DFT results

bare α-Al2O3(0001), surface O atom (bonded to 3 Al, and to Cl of the adsorbate; 0.1 Å below the adsorbate-free surface's top heavy atom) beside reacted Cl2 (split into Cl (on O) and Cl (on Al)), coverage 0.73 per nm² | r2SCAN ΔSCF on r2SCAN+rVV10 geometries (remark: its lab check passed, but had no case like this; other products may be lower; less sure, as electrons probably drifted into a level that the hole pulls down) | O 1s core-level binding energy (CLBE, from the surface's pre-adsorption vacuum level, aligned to one measured peak): 538.14 eV | O 1s binding energy shift relative to the substrate peak: 2.80 eV | final-state term of ΔEB(O 1s) relative to the substrate peak: -0.20 eV
hydroxylated α-cristobalite SiO2(101) with 4.9 single silanols per nm², reaction O-Hf(C5H5)(NMe2)2* + NH2 → O-Hf(C5H5)(NMe2)(NMeCH2)* + NH3 (hydrogen abstraction by a radical; following O-H* + HfCp(NMe2)3 → O-Hf(C5H5)(NMe2)2* + HNMe2; the grafted Hf is bonded to one O of the surface), slab model with a 1.63 nm² lateral cell | RPBE//r2SCAN+rVV10 (remark: not checked against measurements) | adsorption energy of the reactant before it reacts (negative values mean binding): 0.02 eV | E_rxn (separated products vs. separated reactants): -0.86 eV | E(separated products, best site found) − E(separated reactants): -0.92 eV | energy of the adsorbed products relative to the separated reactants, before desorption: -0.76 eV | E_des of the gaseous product: -0.10 eV
wurtzite GaN co-doped with Ca (8.33% of cation sites) and Zr (8.33% of cation sites), (0001) growth plane, -2% biaxial strain, disorder represented by a single quasi-random Ga40Ca4Zr4N48 supercell | GGA-PBEsol (remark: the same calculation in HSE06 missed its lab check) | calculated band gap (counting any defect levels): 1.71 eV
gas-phase reaction SiHCl3 → SiCl3 + H | a collision-limit estimate on CCSD(T)//PBE0-D3(BJ) with Lindemann falloff (remark: not checked against measurements) | lg(k_upper / s⁻¹) at 300 °C, 100 Pa of N2: -19.6
β-trisilicon tetranitride [P63/m], Al-vacancy pair (Al_Si–V_N), charge +1, spin 1/2, on the N site with 3 Si at a mean 1.73 Å, about Cs symmetry, nucleus: Si with 4 N at 1.72 to 1.76 Å, 2.97 Å from the atom with the most spin, mean of 2 alike | DD-PBE0 on HSE06 geometries (remark: this charge is never the stable one) | Voronoi atomic spin population ρ: 0.003 electrons
monoclinic gallia, vanadium atom occupying a Ga lattice site, 4i Wyckoff site, 6 O neighbours, mean distance 2.00 Å | r²SCAN | vanadium Bader net charge at a total defect charge of +2: 2.39 e | vanadium Bader net charge at a total defect charge of +1: 2.23 e | vanadium Bader net charge at a total defect charge of 0: 1.96 e
WSi2 (tungsten silicide) [I4/mmm], randomly distributed W vacancies, 3.2 defects per 100 lattice sites, i.e. 10% of the W sublattice | GGA-PBEsol | g(EF), electronic density of states per atom at the Fermi level: 0.10 states/(eV atom)
a single Ni adatom on Ru(0001), with a full layer of H in fcc hollows | r2SCAN+rVV10 (remark: this method missed its lab check on barriers) | lowest hopping diffusion barrier: 0.398 eV
monoclinic hafnium dioxide, Nb atom occupying a Hf lattice site, total magnetic moment 0 μB for q = +1 and 1 μB for q = 0 | HSE06 + one-dimensional multiphonon theory (remark: from an extrapolated curve; other routes probably dominate; such values missed their lab check badly, and real capture can be far faster) | electron trapping cross-section at 300 K, direct multiphonon mechanism, trap charge +1 before capture: 6.7e-16 cm² | electron trapping cross-section at 150 K, direct multiphonon mechanism, trap charge +1 before capture: 6.9e-16 cm² | electron trapping cross-section at 450 K, direct multiphonon mechanism, trap charge +1 before capture: 1e-15 cm² | nonradiative electron capture coefficient at 300 K, direct multiphonon emission, for a center initially in charge state +1: 6.2e-09 cm³/s | Eσ for electron capture near 300 K, initial charge state q = +1: 0.02 eV
a-Ga-Zn-O (cation ratio Ga:Zn = 1:2), Ga atom (neighbours O at 1.85, 1.85, 1.85 and 1.87 Å; nearest metal Ga at 2.73 Å; 4.3 Å from the defect) at an O vacancy (charge +1; the missing O was bonded to 1 Ga and 3 Zn; nearest metals Ga at 2.0 Å, Zn at 2.2 Å, Zn at 2.3 Å, Zn at 2.7 Å and Zn at 3.3 Å) | LAK on r2SCAN geometries (remark: a learned potential made the glass; this form is never the stable one in HSE06) | atomic s spin population ρs in the PAW sphere: 0.002 electrons | p-orbital spin population in the atom's PAW sphere: -0.001 electrons | d-projected spin population within the atomic PAW sphere: 0.002 electrons
amorphous InGaZnO4 cooled from the melt at 270 K/ps, In atom (with a share of the trapped electrons; neighbours O at 2.05, 2.21, 2.23, 2.26 and 2.39 Å; nearest metal In at 2.83 Å; 3.67 Å from the defect) at interstitial H (charge -1; as a hydroxyl; nearest metals Ga at 2.5 Å, In at 2.7 Å, Zn at 3.0 Å, In at 3.4 Å and In at 3.5 Å) | r2SCAN ΔSCF (remark: not checked against measurements; a learned potential made the glass; it may ionize in a larger cell; metals trap two of the electrons, and in HSE06 such forms are almost never as stable as charge +1; without the cell's charged background, about 0.2 eV higher per unit of positive charge) | In 3d binding energy relative to the average for indium in the defect-free film: -0.59 eV
(0001) twin boundary in WC-type WC | r²SCAN | closest C-C approach: 2.79 angstrom | d_min(C-W): 2.17 angstrom | closest W-W approach: 2.82 angstrom
gaseous SiCpMe2⁺, singlet, cation of: (cyclopentadienyl)dimethylsilicon | ωB97X-D3(BJ) | shortest central atom–ligand distance d(Si–C): 1.835 angstrom | longest Si–C distance from the central atom to a ligand: 3.064 angstrom | C-Si-C bond angle: 117 deg | lowest value of ∠C–Si–Cp: 100 deg | maximum C–Si–Cp angle: 143 deg
Si dangling bond (backed by two O and one Ge) with added H near the interface of SiO2 on Ge(001), depth in a-SiO2 = 1.1 Å, relative to interface 2 | HSE (remark: one site in one model; a lower structure may be missing; this method missed its lab check) | ΔE_pass (molecular H2 reference, EF at Ge midgap, negative if exothermic): -0.61 eV
gas-phase dissociative ionization e⁻ + n-Si4H10 → Si2H5⁺ + Si2H5 + 2 e⁻, parent molecule: tetrasilane | ωB97M-V//ωB97X-D3(BJ) (remark: not checked against measurements) | thermochemical threshold Eth(0 K): 10.68 eV
aqueous cleavage of the Sn-O bond of Sn(OH)3-OIn(OH)2(H2O) (a cluster model of an oxide of In, Ga, Zn or Sn, such as IGZO or ITO) by F⁻, 3 additional explicit waters, etchant concentration 1 mol/L, via initial coordination of the entering group to the metal | r2SCAN-D4/SMD//B3LYP-D4 (remark: this method missed its lab check; the metal has fewer neighbors than in many solids, so may react far more easily than its film; the metal may hold too few waters; ωB97M-V's barriers on metals are below measured ones; forms with a further bridge, which can be much lower, were left out) | maximum Gibbs energy rise from the reactants or any minimum to a later transition state at 25 °C: 43.4 kJ mol⁻¹ | log10 of the Eyring rate constant per bond (s⁻¹) at 25 °C and 1 M etchant: 5.2
Y-substituted polar orthorhombic ZrO2 with Y on 6.25% of cation sites and 1.56% of the O sites vacant to compensate it, (001) thin film under -1% epitaxial strain, equal biaxial, one Zr30Y2O63 SQS supercell, single-domain, Cartesian 1 along the longest lattice vector of the polar cell, 3 along +P with fluorite as the zero of polarization | r2SCAN+rVV10 (remark: not checked against measurements) | d33,eff of a clamped film along the film normal: -3.22 pm/V
t-ZrO2 (P42/nmc), in-plane lattice fixed to the polar phase's (001) plane at -1% biaxial strain, most stable orientation of this phase | r2SCAN+rVV10 (remark: this method missed its lab check) | direction-averaged clamped-strain static permittivity: 44.0 | clamped out-of-plane static dielectric constant with the c axis lying in the film plane: 60.0 | minimum principal static dielectric constant (clamped, constant strain): 18.1 | second-largest principal static permittivity at constant strain: 53.9 | largest principal static dielectric constant at fixed strain: 60.0
HfAl [Cmcm], hafnium-on-aluminum-site plus aluminum monovacancy pair | r2SCAN + transition-state theory with r2SCAN vibrations (remark: this method missed its lab check on diffusion in compounds; a lower path may exist; uses lower magnetic states in which it wasn't relaxed) | log10 of the defect diffusion coefficient along the b axis in cm²/s at 300 °C: -22.7
layer of adsorbed NH2 on silicon-terminated CoSi2 (111), slab area 1.12 × 10⁻¹⁴ cm² per cell | rev-vdW-DF2 (remark: not checked against measurements; the surface itself rearranges; at best metastable in rev-vdW-DF2) | mean reaction energy per adsorbate for forming the adlayer from NH3(g) and H2(g), at 13.5 nm⁻²: -0.30 eV
a-Ga-Zn-O (cation ratio Ga:Zn = 1:1), Ga atom (neighbours O at 1.82, 1.83 and 1.88 Å; nearest metal Zn at 2.63 Å; 2.72 Å from the defect) with the most spin in its sphere at an O vacancy holding one H (charge 0; as H on metal; the missing O was bonded to 1 Ga and 2 Zn; nearest metals Zn at 1.5 Å, Zn at 2.1 Å, Ga at 2.7 Å, Ga at 3.0 Å and Ga at 3.4 Å) | LAK on r2SCAN geometries (remark: not checked against measurements; a learned potential made the glass; the isotropic part lacks core polarization; this form is never the stable one in HSE06) | isotropic hyperfine parameter for ⁶⁹Ga: 1732 MHz | smallest-magnitude principal component of the ⁶⁹Ga HFC tensor: 1656 MHz | ⁶⁹Ga hyperfine tensor eigenvalue of second-largest magnitude: 1658 MHz | ⁶⁹Ga hyperfine tensor eigenvalue of greatest magnitude: 1882 MHz
the gas-phase dissociation InMeF → InF + CH3 | r2SCAN-D4//ωB97X-D3(BJ) (remark: not checked against measurements) | energy required to break the bond at T = 0 K: 0.50 eV
HfZrO4 (hafnium zirconate) [Pc], Zr vacancy, net magnetization 0 μB (q = -2), 1 μB (q = -3), metastable geometry for q = -3 | DD-r2SCAN (remark: a lower electronic state was found; one charge is never the lowest (negative U); one vibration describes it poorly; the host also self-traps holes; such barriers missed their lab check, and real ones can be far lower) | classical thermal barrier for hole capture from the 1D configuration-coordinate model, starting charge state -3: 0.34 eV
the gas-phase oxidative addition W(CO)5 + SiH4 → WH(SiH3)(CO)5 | ωB97M-V on a saddle from the learned potential OrbMol-v2 (remark: not checked against measurements; DFT didn't confirm this saddle) | electronic energy of the transition state for step 2 of 2 on the singlet pathway relative to the separated reactants: -101.3 kJ mol⁻¹